[LMBJ] TaAlSeCl4 [C2], constrained to the TaGaSeCl4 lattice: calculated band gap = 1.03 eV
[MS0] Cs2Zn2SnTe4 [C2/m]: calculated band gap = 0.45 eV
[HSE12s] Pd3Zn [P-6m2], constrained to the Cu3Zn lattice: calculated band gap = 0.00 eV
[HISS] SrGa3Al [I4mm]: calculated band gap = 0.00 eV